Simulation summary

| Formula | Symmetry | Case | Method | Remark | Result |
|---|---|---|---|---|---|
| SrSnO3 | Imma | - | GGA-PBEsol | - | lattice constant a 5.710 Å; lattice constant b 8.043 Å; lattice constant c 5.763 Å |
| Y3NiZn2Al3 | P-62m | neutral missing yttrium atom, 27-atom cell, μ_i = μ_i(pure element) | PET-OMat-S (machine-learned potential) | - | formation energy 3.02 eV |
| LaY5N6 | C2/m | gadolinium-for-lanthanum substitution, substituted fraction x = 1/4 | GGA-PBEsol | - | lattice constant a 6.018 Å; lattice constant b 10.43 Å; lattice constant c 6.014 Å; mean distance from the doped site to its 6 nearest neighbours 2.458 Å; change in volume per atom -0.876 % |
| Pd2AuCuSn4 | P-3m1 | - | r2SCAN meta-GGA | - | formation energy -0.29 eV per atom |
| SrYSb | I4/mmm | - | WC | - | density of states within about 0.4 eV of the Fermi level 1.020 states/eV per atom |
| tetragonal scheelite bismuth vanadate | I4_1/a | iridium-for-vanadium substitution, substituted fraction x = 1/4 | GGA-PBEsol | doubtful: the moment doesn't fit the electron count, so bands are partly filled on this k-mesh | net spin moment of the cell 0.667 μB; largest spin moment on one atom 0.268 μB |
| InAlBP3 | P3m1 | (11-20) facet, d_slab = 5.6 Å | DFT-LDA | - | ionization energy 5.07 eV |
| CaZn2Sn2 | P4/nmm | neutral missing zinc atom (5-fold site), 30 atoms per supercell | DFT-LDA | - | density of states within about 0.4 eV of the Fermi level 0.278 states/eV per atom |
| zirconium(IV) nitride | R-3m | neutral missing nitrogen atom (4-fold site), 28 atoms per supercell | r2SCAN meta-GGA | - | mean outward shift of the defect site's first shell of neighbours 0.056 Å; largest shift of a host atom 0.200 Å |
| PdBiSe | P2_13 | (001) facet, d_slab = 6.4 Å | GGA-PBEsol | - | ionization energy 4.68 eV |
| Sn4Ge3Si5 | P3m1 | arsenic-for-silicon substitution (site 5 of 5), substituted fraction x = 1/15 | BEEF-vdW | doubtful | net spin moment of the cell 0.276 μB; largest spin moment on one atom 0.024 μB |
| TaNbRu3Co3 | P-4m2 | Ir substituting for Ru (next to 4 Co, 4 Nb and 4 Ru), 8.33% Ir | r2SCAN meta-GGA | - | density of states within about 0.4 eV of the Fermi level 1.004 states/eV per atom |
| Ru2Si | Pnma | lithium-for-silicon substitution, substituted fraction x = 1/8 | GGA-PBEsol | - | substitution energy 2.74 eV |
| Hg3As2Cl2 | P-1 | sulfur-for-chlorine substitution, substituted fraction x = 1/10 | HSE06+D3(BJ) | - | calculated widest gap near the Fermi level 0.783 eV; calculated gap between filled and empty levels 0.000 eV |
| Ti4AuZnC2 | P-6m2 | (11-20) facet, d_slab = 7.6 Å | r2SCAN meta-GGA | - | surface energy 2.11 J/m² |
| ordered SrSi0.25Ge0.75F | Pm | - | TASK | - | electron effective mass 0.29 electron masses |